| formula | symmetry | system | method | remark | energy of formation [eV] |
|---|---|---|---|---|---|
| Ga8AsSb7 | P2, no. 3 | neutral missing Sb atom (VSb) (site 1 of 3), 32-site supercell, all Δμ = 0 relative to the elemental phases | PBEsol | doubtful | 2.5 |
| Hf2Mn3Fe | R-3m, no. 166 | neutral antisite Hf on the Fe sublattice (HfFe), 24-site supercell, all Δμ = 0 relative to the elemental phases | HSE06 | doubtful: it includes the strain energy of another functional's geometry | 2.2 |
| SrAuZn2Ga | I4mm | neutral Au-on-Zn antisite, 25-atom cell, from the pure elements | optB88-vdW | doubtful: it includes the strain energy of another functional's geometry | -0.3 |
| HfZrO4 (hafnium zirconate) | I41md, no. 109 | neutral antisite Zr on the Hf sublattice (ZrHf), 24-site supercell, all Δμ = 0 relative to the elemental phases | HSE06 | doubtful | 0.1 |
| LiMnSb | P4/nmm, no. 129 | neutral antisite Sb on the Mn sublattice (SbMn), 24-site supercell, all Δμ = 0 relative to the elemental phases | AM05 | doubtful: it includes the strain energy of another functional's geometry | 0.7 |
| BaLaAl2Ge2 | P-3m1 | neutral La vacancy, 54-atom cell, from the pure elements | r2SCAN | doubtful | 3.7 |
| ScRh6As4 | P-6m2, no. 187 | neutral missing As atom (VAs) (9-fold site), 33-site supercell, all Δμ = 0 relative to the elemental phases | PET-OMAD-S (machine-learned potential) | - | 2.6 |
| Zn4Se3Te | Pmm2, no. 25 | neutral missing Te atom (VTe), 32-site supercell, all Δμ = 0 relative to the elemental phases | HSE06+D3(BJ) | doubtful: it includes the strain energy of another functional's geometry | 2.5 |
| La2Rh4Ga3Al | P-4m2 | neutral Rh vacancy (site 3 of 3), 30-atom cell, from the pure elements | r2SCAN | - | 2.0 |
| PtNi5Al6 | Pmmm, no. 47 | neutral missing Ni atom (VNi) (site 1 of 3), 24-site supercell, all Δμ = 0 relative to the elemental phases | r2SCAN+rVV10 | - | 1.1 |
| RbCdGeAs2 | P-1 | neutral Xe interstitial, 40-atom cell, from the pure elements | r2SCAN | - | 2.9 |
| InGa2Al3P6 | P3m1, no. 156 | neutral missing Ga atom (VGa) (site 2 of 2), 48-site supercell, all Δμ = 0 relative to the elemental phases | LDA | doubtful: it includes the strain energy of another functional's geometry | 4.4 |